First-principles data

GeS<sub>12</sub>Si<sub>5</sub> (C2) by HSE06 (remark: doubtful: it includes the strain energy of another functional's geometry) => mixing energy relative to GeS<sub>2</sub> and SiS<sub>2</sub> in the Fdd2 structure -1.262 meV/atom